Calculated properties

SnIn$_{2}$Ni$_{6}$Sb [#187], neutral Sb$_{\mathrm{In}}$, cell size N$_{atoms}$ = 30 / vdW-DF2 / average DOS within approximately ±0.4 eV of the Fermi level: 0.727 states/eV per atom
Cs$_{2}$TeCl$_{4}$I$_{2}$ [#139] / HISS+SOC / theoretical band gap E$_{g}$: 2.50 eV
ZrTiZn4 [F-43m], In substituting for Zn, 1 in 16 / GGA-PBEsol / average DOS within approximately ±0.4 eV of the Fermi level: 0.747 states/eV per atom / spin polarization near E$_{F}$: -17.95 % / net spin magnetization integrated over the cell: 7.214 μB / largest on-site spin moment: 1.184 μB
Ir2Si [Pnma], Au substituting for Si, 1 in 8 / GGA-PBEsol / substitution energy: 3.80 eV
Ta$_{5}$B$_{2}$P [#69], Co$_{\mathrm{Ta}}$ (4-fold site), sublattice concentration 1/20 / r²SCAN / unit-cell parameter a: 8.636 Å / lattice constant b: 8.646 Å / c lattice constant: 11.49 Å / average bond length at the dopant site (4 nearest neighbors): 2.425 Å / per-atom volume change ΔV/V$_{0}$: -1.649 %
ZnBa$_{2}$O$_{3}$ [#15] / BEEF-vdW (remark: doubtful: it includes the strain energy of another functional's geometry) / enthalpy of formation: -2.32 eV atom⁻¹
Ni$_{2}$Ti$_{2}$GeSi(110) surface [#26], slab thickness = 9.7 Å / DFT-LDA / average DOS within approximately ±0.2 eV of the Fermi level: 0.879 states/eV per atom
CoRh$_{4}$V$_{4}$(001) surface [#139], slab thickness = 7.3 Å / HISS / WF: 4.33 eV